First-principles data

Q: What does r2SCAN with semicore states give for a Ga atom (bonded to 4 O at 1.83 to 1.91 Å) in amorphous Ga-Zn oxide (Ga:Zn = 1:5) (defect-free, quenched sample 4) (remark: such values missed their lab check; a learned potential made the glass)?
A: The quadrupole interaction constant C_Q of the ⁷¹Ga nucleus is 17.7 MHz.